DFT results

PBEsol gives orthorhombic Be7SiN6 (#31) an ε_inf of 4.71, a lowest zone-center optical phonon frequency of 152 cm^-1, a highest Γ-point phonon frequency including LO–TO splitting of 1099 cm^-1 and a negative-permittivity bandwidth in the 770–1250 cm⁻¹ range of 112 cm^-1.
r2SCAN gives trigonal Cs2ZrF6 (#164) an ε_inf of 2.25, a lowest zone-center optical phonon frequency of 57 cm^-1 and a highest Γ-point phonon frequency including LO–TO splitting of 568 cm^-1.
r2SCAN predicts that orthorhombic RbNaHfO3 (#63) has an ε_inf of 2.93, a lowest zone-center optical phonon frequency of 39 cm^-1 and a highest Γ-point phonon frequency including LO–TO splitting of 760 cm^-1.
r2SCAN gives monoclinic InGaSe3 (#9) an ε_inf of 6.78, a lowest zone-center optical phonon frequency of 46 cm^-1 and a highest Γ-point phonon frequency including LO–TO splitting of 294 cm^-1.
r2SCAN gives trigonal ZrV2O6F2 (#164) an ε_inf of 3.67.
r2SCAN gives orthorhombic AgTiF5 (#71) an ε_inf of 2.85, a lowest zone-center optical phonon frequency of -23 cm^-1, a highest Γ-point phonon frequency including LO–TO splitting of 749 cm^-1 and a static birefringence of 3.68.
r2SCAN gives triclinic Te7O12F4 (#1) an ε_inf of 4.27.
r2SCAN predicts that Lu2Si2O7 (C2/m) has an ε_inf of 3.10, a lowest zone-center optical phonon frequency of 91 cm^-1 and a highest Γ-point phonon frequency including LO–TO splitting of 1172 cm^-1.
r2SCAN predicts that rhombohedral AgCN (#160) has an ε_inf of 3.35, a lowest zone-center optical phonon frequency of 132 cm^-1 and a highest Γ-point phonon frequency including LO–TO splitting of 2228 cm^-1.
HSE06 predicts that KMoO3F (P-6m2) has an ε_inf of 2.03, a lowest zone-center optical phonon frequency of -126 cm^-1 and a highest Γ-point phonon frequency including LO–TO splitting of 988 cm^-1.
r2SCAN predicts that orthorhombic ordered Hf0.5Ti0.5O2 (#35) has an ε_inf of 5.19, a lowest zone-center optical phonon frequency of 131 cm^-1 and a highest Γ-point phonon frequency including LO–TO splitting of 836 cm^-1.
r2SCAN gives monoclinic SbS2 (#12) an ε_inf of 7.82, a lowest zone-center optical phonon frequency of 24 cm^-1, a highest Γ-point phonon frequency including LO–TO splitting of 480 cm^-1 and a mean polar phonon frequency of 24 cm^-1.
r2SCAN gives rhombohedral NaPF6 (#148) an ε_inf of 1.86, a minimum optical vibrational frequency of -56 cm^-1 and a highest Γ-point phonon frequency including LO–TO splitting of 926 cm^-1.
r2SCAN gives BaSrHf2O6 (Imm2) an ε_inf of 4.21, a lowest zone-center optical phonon frequency of 24 cm^-1, a highest Γ-point phonon frequency including LO–TO splitting of 817 cm^-1 and a mean polar phonon frequency of 33 cm^-1.
r2SCAN predicts that Li2GeTe2 (P-3m1) has an ε_inf of 11.07.
r2SCAN predicts that monoclinic LiBiCl4 (#13) has an ε_inf of 3.85.
r2SCAN predicts that rhombohedral Sc2O3 (#167) has an ε_inf of 4.39, a lowest zone-center optical phonon frequency of 209 cm^-1 and a highest Γ-point phonon frequency including LO–TO splitting of 729 cm^-1. In the lab, Sc2O3 (Ia-3) shows an electronic permittivity of 3.96 (square of refractive index).
r2SCAN predicts that orthorhombic KTaP2O6(P2O7) (#19) has an ε_inf of 2.73, a lowest zone-center optical phonon frequency of 32 cm^-1, a highest Γ-point phonon frequency including LO–TO splitting of 1353 cm^-1 and a mean polar phonon frequency of 217 cm^-1.
r2SCAN predicts that Ge3TeS2 (Pnma) has an ε_inf of 10.52, a lowest zone-center optical phonon frequency of 16 cm^-1 and a highest Γ-point phonon frequency including LO–TO splitting of 318 cm^-1.
r2SCAN gives LiBiSe2 (P3m1) an ε_inf of 8.91, a lowest zone-center optical phonon frequency of 62 cm^-1, a highest Γ-point phonon frequency including LO–TO splitting of 378 cm^-1 and a mean polar phonon frequency of 67 cm^-1.
r2SCAN gives orthorhombic K2Li2Be3F10 (#18) an ε_inf of 1.67.
r2SCAN gives rhombohedral Na4HgSb2 (#166) an ε_inf of 6.30.
r2SCAN predicts that tetragonal Sm2ScV3O12 (#141) has an ε_inf of 4.15, a minimum optical vibrational frequency of 66 cm^-1, a highest Γ-point phonon frequency including LO–TO splitting of 981 cm^-1 and a negative-permittivity bandwidth in the 770–1250 cm⁻¹ range of 78 cm^-1.
r2SCAN gives monoclinic La2SnS4 (#9) an ε_inf of 8.60.
r2SCAN predicts that tetragonal Li2CN2 (#139) has an ε_inf of 2.63.
r2SCAN gives Cs2RbLuF6 (P21/c) an ε_inf of 2.14, a lowest zone-center optical phonon frequency of 32 cm^-1 and a highest Γ-point phonon frequency including LO–TO splitting of 483 cm^-1.
HSE06 predicts that tetragonal Li4WO5 (#79) has an ε_inf of 3.64, a lowest zone-center optical phonon frequency of 155 cm^-1 and a highest Γ-point phonon frequency including LO–TO splitting of 884 cm^-1.
r2SCAN gives Th2Si(P2O7)3 (P-3c1) an ε_inf of 2.51, a lowest zone-center optical phonon frequency of -24 cm^-1 and a highest Γ-point phonon frequency including LO–TO splitting of 1286 cm^-1.
r2SCAN predicts that ZnSiO3 ilmenite has an ε_inf of 3.53.
PBEsol predicts that wolframite-type ScNbO4 (#13) has an ε_inf of 5.47, a lowest zone-center optical phonon frequency of 136 cm^-1, a highest Γ-point phonon frequency including LO–TO splitting of 834 cm^-1 and a mean polar phonon frequency of 248 cm^-1.
r2SCAN gives orthorhombic BaPdS2 (#63) an ε_inf of 7.04.
r2SCAN gives monoclinic SrNb2O6 an ε_inf of 4.72, a lowest zone-center optical phonon frequency of 81 cm^-1, a highest Γ-point phonon frequency including LO–TO splitting of 889 cm^-1 and a mean polar phonon frequency of 163 cm^-1.